According to DFT (PBEsol), 3-atom Ti cluster on the Rh(111) surface (energetically preferred flat adsorption geometry) has a shortest Ti-Ti distance within the cluster of 3.35 Å, a shortest distance to a surface Rh atom of 2.22 Å, a net Bader charge on the cluster of 3.08 e, a net Hirshfeld spin moment on the cluster of 0.0 μB and an adhesion energy against the free cluster frozen in this shape (positive if bound) of 17.19 eV.